Calculated properties

## clean Ru(0001) vs. methylated amorphous SiO₂ as a proxy for SiOCH, with Si-CH₃ and OH densities of 2.8 and 1.4 nm⁻², initial uptake of RuO4 after the inhibitor 3-hexyne (100 Pa; a full layer wherever it stays), precursor gas at 10 Pa
transition-state theory on r²SCAN+rVV10 (no better than guessing on published processes) results
remark: this method missed its lab check on sticking probabilities; first steps on ideal surfaces, not a film's selectivity; one patch of a glass that a learned potential made; the slab may have a lower form; this approach missed its lab check on selectivity; uptake on Ru(0001) is rough; uptake on SiOCH may be too low
log10 of the uptake selectivity for Ru(0001) over SiOCH (ratio of rates) at 150 °C: 13.2
log10 of the uptake selectivity for Ru(0001) over SiOCH (ratio of rates) at 250 °C: 11.5
log10 of the uptake selectivity for Ru(0001) over SiOCH (ratio of rates) at 350 °C: 10.2